First-principles data

Pd₂Ti (#139), at a pressure of 20 GPa by OFR2 => density of states within about 0.2 eV of the Fermi energy 0.606 states/eV per atom, ⟨v_F⟩ 3.623 10⁵ m/s
Sn₄AuCu₂ (#166), at a pressure of 2.5 GPa by LAK => density of states within about 0.2 eV of the Fermi energy 0.333 states/eV per atom
NiPtHf₂Si₄ (#6) by PBEsol => density of states within about 0.2 eV of the Fermi energy 0.285 states/eV per atom
IrRu₃WSi₅ (#99) by HSE06 => density of states within about 0.2 eV of the Fermi energy 0.272 states/eV per atom